r2SCAN+U, for one domain at 0 K gives Al3 Cr1 O6 in R3, no. 146 a size of the longitudinal piezoelectric coefficient d along c of 0.3 pC/N.
r2SCAN, for one domain at 0 K gives Ga5 Nd3 O14 Si1 in P3, no. 143 a size of the longitudinal piezoelectric coefficient d along c of 6.5 pC/N.
r2SCAN, for one domain at 0 K predicts that Ag1 Al1 O4 Si1 in R3c, no. 161 has a size of the longitudinal piezoelectric coefficient d along c of 4.4 pC/N.
r2SCAN, for one domain at 0 K gives Ga2 Ge1 N4 Zn1 in Pmn21, no. 31 a size of the longitudinal piezoelectric coefficient d along c of 2.5 pC/N.
r2SCAN+rVV10, for one domain at 0 K gives zinc-blende CdTe in F-43m a size of the longitudinal piezoelectric coefficient d along c of 0.0 pC/N.
r2SCAN, for one domain at 0 K predicts that Hg1 Na2 O4 Si1 in I-42m, no. 121 has a size of the longitudinal piezoelectric coefficient d along c of 0.0 pC/N.
r2SCAN+U, for one domain at 0 K gives ordered Ga0.5Al1.5O3 in R3, no. 146 a size of the longitudinal piezoelectric coefficient d along c of 0.8 pC/N.
r2SCAN+rVV10, for one domain at 0 K gives Cs2 Te3 in Cmc21, no. 36 a size of the longitudinal piezoelectric coefficient d along c of 12.4 pC/N.
r2SCAN+rVV10, for one domain at 0 K gives ordered MgTe0.75Se0.25 in P-4m2, no. 115 a size of the longitudinal piezoelectric coefficient d along c of 0.0 pC/N.
r2SCAN+rVV10, for one domain at 0 K predicts that Ba3Lu4O9 in R3 has a size of the longitudinal piezoelectric coefficient d along c of 1.6 pC/N.
r2SCAN+U, for one domain at 0 K gives CaLaFeSbO6 in P1 a size of the longitudinal piezoelectric coefficient d along c of 0.5 pC/N.
r2SCAN+rVV10, for one domain at 0 K gives Mg3CdTe4 in P-43m a size of the longitudinal piezoelectric coefficient d along c of 0.0 pC/N.
r2SCAN, for one domain at 0 K predicts that hexagonal gadolinium indate has a size of the longitudinal piezoelectric coefficient d along c of 0.3 pC/N.
r2SCAN+rVV10, for one domain at 0 K predicts that Cd5 O1 S4 in I-4m2, no. 119 has a size of the longitudinal piezoelectric coefficient d along c of 0.0 pC/N.
r2SCAN+rVV10, for one domain at 0 K predicts that Ca3CdTe4 in P-43m has a size of the longitudinal piezoelectric coefficient d along c of 0.0 pC/N.